The reaction HfCp(NMe2)3 → Hf(C5H5)(NMe2)2* + NMe2* (HfCp(NMe2)3 = (cyclopentadienyl)tris(dimethylamido)hafnium) at a full inhibitor layer of acetic acid (bound by AcOH → C2H3O2* + ½ H2; 7.6 per nm²), less one molecule per cell, on bare Ru(0001) surface (1.57 nm² slab cell, gas phase at 10 Pa) was studied in transition-state theory on r2SCAN+rVV10 (remark: not checked against measurements; from a constrained structure, not a true saddle; with estimated vibrations), where its log10 of the first-order pre-exponential factor for reaction of the adsorbed species in s⁻¹ at 250 °C equals 8.4 and its log10 k_fwd (k_fwd in s⁻¹, adsorbed reactant) at 250 °C equals -33.1.
Within transition-state theory on r2SCAN+rVV10, the reaction [C4H4N]* + MoO2Cl2 → Cl* + [C4H4N]MoO2Cl* at a full inhibitor layer of pyrrole (bound by pyrrole → C4H4N* + ½ H2; 3.9 per nm²), less one molecule per cell, on bare TiN(100) (1.78 nm² cell, gas at 10 Pa) (remark: not checked against measurements; from a constrained structure, not a true saddle; the top lies beyond the product, and no barrier on the way was located; with estimated vibrations) is found to have a log10 of the first-order pre-exponential factor for reaction of the adsorbed species in s⁻¹ at 400 °C of 13.2.
Within transition-state theory on r2SCAN+rVV10, the reaction O-H* + RuO4 → O-RuO3(OH)* at a full inhibitor layer of butanoic acid (bound by nPrCOOH + OH* → C4H7O2* + H2O; 3.4 per nm²), less one molecule per cell, on amorphous SiO2 with 4.1 OH per nm² (1.45 nm² cell, gas at 10 Pa) (remark: not checked against measurements; one patch of a glass that a learned potential made; the slab has a lower form; with estimated vibrations) is found to have a log10 of the first-order pre-exponential factor for reaction of the adsorbed species in s⁻¹ at 250 °C of 11.2 and a log10 k_fwd (k_fwd in s⁻¹, adsorbed reactant) at 250 °C of 0.5.